{"formula": "Ti-substituted Pca2₁ ZrO2, 6.25% of cation sites", "case": "stress-free, one quasi-random Zr30Ti2O64 cell, uniform polarization reversal with oxygen crossing the cation planes, through Pbcm", "xc": "r2SCAN", "remark": "the same calculation in r2SCAN+rVV10 missed its lab check; real films switch at far lower fields", "intrinsic coercive field from the path's steepest slope (forward) [MV/cm]": 13.4, "intrinsic coercive field from the path's steepest slope (backward) [MV/cm]": 13.3}
{"formula": "Ce-doped o-ZrO2 (Pca2₁) at 12.5% cation substitution with clustered dopants", "case": "stress-free, Zr28Ce4O64 cell, uniform polarization reversal with the polar and spacer layers swapping roles", "xc": "LDA", "remark": "the same calculation in r2SCAN+rVV10 missed its lab check; real films switch at far lower fields", "intrinsic coercive field from the path's steepest slope (forward) [MV/cm]": 5.7, "intrinsic coercive field from the path's steepest slope (backward) [MV/cm]": 6.6}